DFT results

hybrid DFT (HSE06) gives rhombohedral Li5ON (R-3m, no. 166) a calculated direct band gap of 3.85 eV.
hybrid DFT (HSE06) predicts that orthorhombic CsCu2I2Br (Cmcm, no. 63) has a calculated bandgap of 3.5 eV.
DFT-PBE predicts that orthorhombic ZrNiGe (Pnma, no. 62) has an average volume per atom of 16 Å^3/atom.
In the lab, VO(OH)2 (duttonite, C2/c) shows a density of 3.24 g/cm³. r2SCAN+U+rVV10 predicts that VO(OH)2 (Imm2) has a density of 3.36 g/cm³ and an E_hull (compound itself excluded from the hull) of -6 meV/atom.
DFT (r2SCAN) predicts that monoclinic Lu4O5S (C2/c, no. 15) has a magnetic moment per atom of 0.0 μ_B/atom.
DFT-PBE predicts that orthorhombic BaCrSe2 (Cmcm, no. 63) has a magnetic moment per atom of 0.0 μ_B/atom.
r2SCAN+rVV10 gives NaGaBr2Cl2 (Cmcm) an enthalpy of formation of -1.4 eV per atom.
r2SCAN+rVV10 gives tetragonal Hg2TeI2 (P4_12_12, no. 92) an average volume per atom of 37 Å^3/atom.
DFT (r2SCAN) predicts that orthorhombic Gd2MnFeC4 (Amm2, no. 38) has an enthalpy of formation of -0.3 eV per atom.
hybrid DFT (HSE06) predicts that tetragonal CuGaSiSe4 (I-4, no. 82) has a calculated direct band gap of 2.61 eV.
optB86b-vdW gives rhombohedral Pa2Al (R-3m, no. 166) an enthalpy of formation of 0.0 eV per atom.
DFT (r2SCAN) gives K3LiSb4O12 (R3) a density of 4.36 g/cm³, an E_hull (compound itself excluded from the hull) of 24 meV/atom and a cohesive energy of 4.20 eV per atom.
DFT-PBE predicts that MnPCl8 (I-4) has an enthalpy of formation of -0.8 eV per atom.
DFT (r2SCAN) gives cubic sodium hexafluoroniobate (Fm-3m, no. 225) an average volume per atom of 18 Å^3/atom.
hybrid DFT (HSE06) gives orthorhombic MgAlF5 (Immm, no. 71) an average volume per atom of 11 Å^3/atom.
DFT (r2SCAN) gives hexagonal TiRuP (P-62m, no. 189) a bulk modulus B0 of 236 GPa.